Simulation summary

I-4 Zr3Te(110) on top of Fm-3m NaCl(100); r²SCAN+rVV10 (remark: this method failed a lab check: work of separation); work of separation W_sep: 0.703 J/m²